Compound & Space group & Method & Refractive index & Birefringence & experiment \\
\hline
Lu2W3O12 & Ia-3d & r²SCANh, of the electrons alone, at long wavelengths & 1.673 & 0.000 & - \\
monoclinic CaO₇Ti₃ & C2/c, monoclinic & r²SCANh, of the electrons alone, at long wavelengths & 2.282 & 0.069 & - \\
orthorhombic CoO₈Ta₂Ti & Cmmm, orthorhombic & HSE06, on the structure from r²SCAN+U, of the electrons alone, at long wavelengths & 2.275 & 0.310 & - \\
monoclinic Cs₅F₁₀Nb₃O₁₀Ta₂ & Pc, monoclinic & r²SCAN, of the electrons alone, at long wavelengths & 1.832 & 0.305 & - \\
tetragonal Hf₇O₁₆Sn & I4̄m2, tetragonal & PBEsol, of the electrons alone, at long wavelengths & 2.278 & 0.072 & - \\
orthorhombic strontium cyanamide (SrCN₂) & Pnnm, orthorhombic & HSEsol, of the electrons alone, at long wavelengths & 1.753 & 0.288 & - \\
trigonal MgN₂SrZn & P3m1, trigonal & r²SCAN, of the electrons alone, at long wavelengths & 2.514 & 0.036 & - \\
KNa2CaFe2(PO4)3 & C2/c & HSE06, on the structure from r²SCAN+U, of the electrons alone, at long wavelengths & 1.629 & 0.020 & - \\
Cs2Lu4Ga4Hf4O21 & P3 & r²SCANh, of the electrons alone, at long wavelengths & 1.775 & 0.234 & - \\
orthorhombic calcium bismuth titanate (CaBi₄Ti₄O₁₅) & Cmc2₁, orthorhombic & HSE06, of the electrons alone, at long wavelengths & 2.334 & 0.076 & - \\
columbite-type manganese metavanadate & - & PBEsol+U, of the electrons alone, at long wavelengths & 2.816 & 0.263 & - \\
GdB3O6 & P-1 & HSE06, of the electrons alone, at long wavelengths & 1.649 & 0.132 & - \\
Sc(C2H3O3N2)(OH)F & P21 & HSE06, of the electrons alone, at long wavelengths & 1.586 & 0.210 & - \\
tetragonal InIr₄Li₅Sc₄Sn₅Ti & I4̄, tetragonal & r²SCANh, of the electrons alone, at long wavelengths & 4.252 & 0.023 & - \\
antiferroelectric PZO & - & r²SCANh, of the electrons alone, at long wavelengths & 2.306 & 0.049 & refractive index 2.2 (at 589 nm, greatest principal value) \\
rhombohedral silver niobium oxide (AgNbO₃) & R3c, rhombohedral & r²SCAN, of the electrons alone, at long wavelengths & 2.486 & 0.128 & - \\